crystal & space group & case & functional & remark & result \\
\hline
TlZrS2Cl & P21/m & - & BEEF-vdW & - & volume 28.1 Å3/atom \\
BaGeSb & P-6m2 & - & PET-MAD-S 1.6 (machine-learned potential) & - & G$_{H}$ 13.21 GPa; Young's modulus (Voigt–Reuss–Hill average) 35.60 GPa; elastic stiffness c11 64.93 GPa; elastic stiffness c12 54.44 GPa; elastic stiffness c13 12.60 GPa; elastic stiffness c33 68.54 GPa \\
MgHg$_{2}$PbTeS$_{3}$ & P1, #1 & - & DFT-PBEsol & - & low-frequency dielectric constant 16.7 \\
indium telluride In$_{2}$Te & R-3m, #166 & at 6 GPa & r2SCAN+SOC & - & density of states within about 0.2 eV of the Fermi energy 0.304 states/eV per atom \\
beryllium copper scandium telluride Be$_{2}$CuScTe$_{4}$ & I-42m, #121 & - & PET-OMat-S (machine-learned potential) & - & bulk modulus 49 GPa \\
Pt$_{2}$TiSe$_{4}$Te$_{2}$ & P-3m1, #164 & +1% axial strain in the [11-20] direction & HSE06+D3(BJ) & - & volume 21.2 Å3/atom \\
Pd$_{2}$CaPSi & I4mm, #107 & - & DFT-PBEsol & - & elastic stiffness c33 206.8 GPa; elastic stiffness c44 59.63 GPa; direction-averaged Drude plasma frequency 4.319 eV; intraband plasma frequency ω$_{p}$ (E ∥ ab) 3.809 eV; c-axis Drude plasma frequency 5.191 eV; direction-averaged resistivity scaling figure of merit (ρ$_{0λ}$) 14.52 10⁻¹⁶ Ω m² \\
TiNb$_{2}$Mo$_{3}$ intermetallic & P4/mmm, #123 & - & DFT-PBEsol & - & elastic stiffness c33 323.5 GPa; elastic stiffness c44 32.60 GPa; direction-averaged Drude plasma frequency 7.423 eV; intraband plasma frequency ω$_{p}$ (E ∥ ab) 7.625 eV; c-axis Drude plasma frequency 7.000 eV; direction-averaged resistivity scaling figure of merit (ρ$_{0λ}$) 5.782 10⁻¹⁶ Ω m² \\
LaYGeMoO8 & I-4 & - & MACE-MPA-0 (machine-learned potential) & doubtful: the cell is unstable against strain in DFT & elastic stiffness c11 196.2 GPa; elastic stiffness c12 121.4 GPa; elastic stiffness c13 83.49 GPa; elastic stiffness c33 182.7 GPa; elastic stiffness c44 25.12 GPa \\
cobalt gallium selenide CoGa$_{2}$Se$_{4}$ & I-42m, #121 & under biaxial strain of +1.5% in the (001) plane & hybrid DFT (HSE06) & - & largest normal-mode wavenumber at the simulation cell's Brillouin-zone center 288.9 cm⁻¹; largest atomic spin magnetic moment 2.590 μ_B; strain energy 2.800 meV/atom; average in-plane stress (tensile positive) 1.184 GPa \\
L11 CuPt & - & under biaxial strain of +4.5% in the (11-20) plane & hybrid DFT (HSE06) & - & density of states within about 0.2 eV of the Fermi energy 0.323 states/eV per atom; Fermi velocity averaged over the Fermi surface 10.28 10⁵ m/s; strain energy 60.10 meV/atom; average in-plane stress (tensile positive) 14.44 GPa \\
Zn$_{4}$MgSe$_{3}$Te$_{2}$ & Cm, #8 & under biaxial strain of -2% in the (001) plane & hybrid DFT (HSE06) & - & calculated electronic band gap 2.21 eV \\